First-principles data

orthorhombic cesium osmium oxide (CsOsO4) in Pbcn, (101) surface plane
functional: r2SCAN+rVV10
remark: perhaps lowered by a distortion
surface energy per unit area: 0.1 J/m^2

monoclinic rhodium hafnium fluoride (RhHfF7) in P21/c
functional: r²SCAN
volume: 13 Å³/atom

orthorhombic silver chromium oxide (AgCrO4) in Pnma
functional: r2SCAN+U
magnetic moment: 0.0 μB/atom

tetragonal GaGe2Sb (111) in I-42d
functional: r2SCAN+rVV10
surface energy per unit area: 0.9 J/m^2